Calculated properties

Ca6W2N6O (R-3, #148)
functional: AM05
calculated band gap: 1.27 eV

LiAuH2S2 (Pm, #6)
functional: TPSS
calculated band gap: 0.87 eV

SrCuZnGe2 (I-4m2)
functional: HSE06 hybrid DFT
calculated band gap: 0.00 eV

Fe2Ni (Immm, #71), -1% (010) biaxial strain
functional: BEEF-vdW
calculated band gap: 0.00 eV

K2Se5 (C2/m)
functional: HSE06 hybrid DFT
calculated band gap: 1.37 eV

Ta2O5 (I4/mmm, #139)
functional: r2SCAN0
calculated band gap: 3.59 eV
experiment: Ta2O5 (phase not stated): band gap 3.9 eV

MoW (P4/nmm, #129)
functional: HSE06 hybrid DFT
calculated band gap: 0.00 eV

Ir3Fe (Cmcm, #63), +2% (001) biaxial strain
functional: r2SCAN meta-GGA
calculated band gap: 0.00 eV

Cs3In3Sb2 (R-3m, #166)
functional: r2SCAN meta-GGA
calculated band gap: 0.00 eV

CaCdZnSe3 (Imm2, #44)
functional: M06-SX
calculated band gap: 2.38 eV

CaCuCl4 (I4/mcm)
functional: HSE06 hybrid DFT
calculated band gap: 2.22 eV

SrCaF4 (P4/mmm, #123), -1% (001) biaxial strain
functional: HSE06 hybrid DFT
calculated band gap: 9.08 eV